Computed values

AgCuPd4 in P4/mmm, tetragonal was studied in r2SCAN meta-GGA, where its shear modulus equals 51.3 GPa, its Young's modulus equals 139 GPa, its Poisson ratio equals 0.36, its density equals 11.2 g/cm³, its hydrostatic bulk modulus equals 165 GPa and its universal anisotropy index equals 1.5.
ZrVO4 in I41md was studied in HSE06 hybrid DFT, where its calculated least direct gap equals 2.23 eV.
Within r2SCAN meta-GGA, Zr3Co2Ga4 in P-6 (remark: metallic, and in good metals electrons carry most of the heat) is found to have a bulk over shear modulus of 1.94, a longitudinal sound speed of 5.52 km/s, a transverse sound speed of 3.05 km/s, a mean sound speed of 3.40 km/s, a Debye temperature of 401 K and a minimum lattice thermal conductivity of 1.0 W/(m K).
Within r2SCAN meta-GGA, BGeLaRh3 in Cmcm, orthorhombic is found to have a reflectance (450 nm) of 48 %, a reflectance (550 nm) of 47 %, a reflectance (633 nm) of 50 % and a reflectance (650 nm) of 50 %.
Within r2SCAN meta-GGA, B4Cr3Ta2 in P2_1/c, monoclinic is found to have a shear modulus of 225 GPa, a Young's modulus of 544 GPa, a Poisson ratio of 0.21, a density of 10.5 g/cm³, a hydrostatic bulk modulus of 308 GPa and a universal anisotropy index of 0.05.
Within r2SCAN meta-GGA, CoGa4Ru2Y in R-3m, rhombohedral is found to have an electrons per atom (filled shells, Y 4d) of 2.0, a band centre from the Fermi level (filled shells, Y 4d) of -2.21 eV, an electrons per atom (filled shells, Co 3d) of 8.0, a band centre from the Fermi level (filled shells, Co 3d) of -1.66 eV, an electrons per atom (filled shells, Ru 4d) of 7.5 and a band centre from the Fermi level (filled shells, Ru 4d) of -2.18 eV.
CeF8Li2Y in I-4, tetragonal was studied in r2SCAN+U, where its site moments (Ce) equals 0.95 μB.
AuGa4Pd in P4/mmm, tetragonal was studied in r2SCAN meta-GGA, where its reflectance (450 nm) equals 65 %, its reflectance (550 nm) equals 56 %, its reflectance (633 nm) equals 66 % and its reflectance (650 nm) equals 69 %.
Cs2PdSe8 in I4_1/acd, tetragonal was studied in r2SCAN+rVV10, where its electron mass (in the ab plane) equals 1.4 m_e and its electron mass (along c) equals 0.70 m_e.
Co2Mg2Sc7 in Imm2, orthorhombic was studied in r2SCAN meta-GGA, where its volume equals 21.9 Å³/atom.
Within r2SCAN meta-GGA, Sc2Hf2Rh3 in R-3m is found to have an elastic constant (C11) of 224 GPa, an elastic constant (C12) of 97.6 GPa, an elastic constant (C13) of 98.7 GPa, an elastic constant (C33) of 165 GPa, an elastic constant (C44) of 72.0 GPa and an elastic constant (C14) of 25.4 GPa.
Within r2SCAN meta-GGA, Ca2Cu4PSi3 in P4mm, tetragonal is found to have a bulk modulus of 102 GPa.